Simulation summary

TlMgAg$_4$La$_2$ in #123
functional: r²SCAN+rVV10
mean density of states in a window of roughly ±0.2 eV centred on E$_F$: 0.688 states/eV per atom

WTa in #65
functional: DFT (PBE)
mean density of states in a window of roughly ±0.2 eV centred on E$_F$: 0.754 states/eV per atom
average v$_F$: 6.372 10⁵ m/s

CuTi in #194
functional: DFT (PBEsol)
mean density of states in a window of roughly ±0.2 eV centred on E$_F$: 1.596 states/eV per atom
average v$_F$: 1.598 10⁵ m/s
spin polarization near the Fermi level: -32.20 %
elastic stiffness coefficient c$_{11}$: 120.2 GPa
elastic stiffness coefficient c$_{12}$: 132.2 GPa
elastic stiffness coefficient c$_{13}$: 102.5 GPa

Pd$_5$Hf in #216
functional: DFT (PBE)
mean density of states in a window of roughly ±0.2 eV centred on E$_F$: 0.709 states/eV per atom

Ga$_2$Au$_2$SSe$_3$ in #156
functional: PBE+D3(BJ)
mean density of states in a window of roughly ±0.2 eV centred on E$_F$: 0.410 states/eV per atom

Au$_2$Li in #164, (0001)-plane biaxial strain: +3.6%, cell clamped out of plane
functional: DFT-LDA
mean density of states in a window of roughly ±0.2 eV centred on E$_F$: 0.262 states/eV per atom
average v$_F$: 11.48 10⁵ m/s

NiPdSi$_2$ in #31, -2.4% axial strain in the [010] direction
functional: DFT (PBE)
remark: doubtful: the k-mesh, or the interpolation on it, may be too coarse
mean density of states in a window of roughly ±0.2 eV centred on E$_F$: 0.247 states/eV per atom

MnCdO2 in P4/mmm, on the lattice of MgCdO2
functional: DFT-LDA
mean density of states in a window of roughly ±0.2 eV centred on E$_F$: 0.190 states/eV per atom
average v$_F$: 3.181 10⁵ m/s
spin polarization near the Fermi level: 49.54 %
max. atomic spin moment m$_s$: 4.394 μ_B

VHfS2Se2, sheet
functional: DFT (PBE)
mean density of states in a window of roughly ±0.2 eV centred on E$_F$: 0.383 states/eV per atom
spin polarization near the Fermi level: 77.97 %
max. atomic spin moment m$_s$: 1.414 μ_B

MgCu in #221
functional: AM05
mean density of states in a window of roughly ±0.2 eV centred on E$_F$: 0.297 states/eV per atom
average v$_F$: 11.64 10⁵ m/s

Mo$_2$WNb in #225
functional: rSCAN
mean density of states in a window of roughly ±0.2 eV centred on E$_F$: 0.453 states/eV per atom
average v$_F$: 7.198 10⁵ m/s

θ-Ga$_2$Cu, +1.5% axial strain in the [110] direction
functional: r2SCAN meta-GGA
mean density of states in a window of roughly ±0.2 eV centred on E$_F$: 0.253 states/eV per atom
average v$_F$: 11.41 10⁵ m/s